Calculated properties

At the DFT (r2SCAN) level, Mn5Co6Si (No. 71) shows a maximum local magnetic moment of 3.08 μB, a μ0M of 1.81 T, a modulus of the electron spin polarization P(EF) of 100 % and an energy gain of the FM state over the most stable alternative spin configuration of 60 meV per magnetic atom.
At the the study of adsorption in HSE06+D4 (starting from r2SCAN's structures) level, a (100)-oriented Rh2O3(II)-type In2O3 surface shows an E_ads of OH (HSE06+D4) of 1.655 eV.
At the DFT (r2SCAN) level, Ga3SiCN3 (P3m1) shows an atomic volume of 11 Å³/atom.
At the DFT (r2SCAN) level, ScNbB3 (No. 63) shows a shear modulus of 211 GPa and a Young's modulus of 485 GPa.
According to HSE06+D3, GeAs2 (No. 55) has a computed E_gap of 1.0 eV. As measured, it has a band gap of 1.06 eV (orthorhombic GeAs2 type).
According to r2SCAN+rVV10, SmCoC2 (No. 9) has a crystal density of 7.81 g/cm3, a ΔE vs. competing phases of -109 meV/atom and a total density of states (TDOS) at EF of 0.16 per eV per atom.
At the a fit to the RPA's screening (on r2SCAN's bands) level, Sr2Hf7O16 (No. 148) shows a range-separation parameter of 1.45 Å⁻¹.
According to DFT (r2SCAN), Mn2Co2GeSi (No. 26) has an atomic volume of 12 Å³/atom.
At the DFT (r2SCAN) level, the (10-11) surface of Mo2AlC MAX phase (P63/mmc) shows an E_surf of 2.2 J/m2.
At the r2SCAN+rVV10 level, AlCl3 (No. 12) shows a crystal density of 2.51 g/cm3, a ΔE vs. competing phases of -531 meV/atom and a cohesive energy Ec of 3.78 eV per atom. In experiments on AlCl3 (C2/m), the density is 2.48 g/cm³ (monoclinic, calculated from crystal structure) and the cohesive energy is 1395.6 kJ/mol, or 3.6161 eV per atom (298.15 K, enthalpy of atomisation at 298 K).
At the DFT (r2SCAN) level, Rb3Au3In (No. 12) shows a formation energy per atom of -0.3 eV per atom.
According to DFT (r2SCAN), the (100) surface of MgZn2O3 (Cmc21) has an ionization energy of 6.5 eV.
According to hybrid DFT (HSE06), Cd15TcO8Te8 (C2) has a computed E_gap of 0.0 eV.
At the DFT (r2SCAN) level, Ag3PS4 (No. 31) shows a shear modulus of 11 GPa and a Young's modulus of 32 GPa.
According to DFT (r2SCAN), NaPd3O4 (Pm-3n) has a crystal density of 7.42 g/cm3, a ΔE vs. competing phases of -56 meV/atom, a cohesive energy Ec of 3.98 eV per atom and a total density of states (TDOS) at EF of 0.31 per eV per atom.
At the hybrid DFT (HSE06) level, MgGa2SiN4 (No. 121) shows a computed minimum direct energy gap of 4.37 eV and a computed Eg^SOC of 4.19 eV.